First-principles data

| Formula | Symmetry | Theory | Remark | Magnetic moment [μB per atom] |
|---|---|---|---|---|
| Li3Ca2Ni3N3 | Pmmm | r²SCAN | the magnetic order is undecided | 0.18 |
| F5 K2 Mo1 | C2/c | r²SCAN+U | - | 0.00 |
| In5 La1 | Immm | r²SCAN | - | 0.00 |
| Ga1 Li2 Rh1 | Fm-3m | r²SCAN | - | 0.00 |
| O4 Pd1 Sb1 | I41md | r²SCAN+rVV10 | - | 0.17 |
| As2Te5 | Fdd2 | r²SCAN+rVV10 | - | 0.00 |
| Cr3Si-type Mo3Sn | - | r²SCAN | - | 0.00 |
| strontium selenogallate | Cccm | r²SCAN | - | 0.00 |
| I2 Pd2 Se1 | I41/amd | optB86b-vdW | - | 0.00 |
| cobalt bloom (Co3(AsO4)2·8H2O) | - | r²SCAN+U+rVV10 | the magnetic order is undecided | 0.08 |
| Fe2Al3 | I4/mmm | r²SCAN | - | 0.00 |
| Cd1 Cu2 Se2 Si1 Te2 | Fmm2 | r²SCAN | - | 0.00 |
| Dy1 Pt2 Si2 | I4/mmm | r²SCAN | 4f moments left out | 0.00 |
| Sb1 Sc6 Se4 | Cmcm | r²SCAN | the magnetic order is undecided | 0.00 |
| In2 S1 Se2 | R3m | r²SCAN | - | 0.00 |
| Hf2 Ir1 Mo1 | Fm-3m | r²SCAN | the magnetic order is undecided | 0.05 |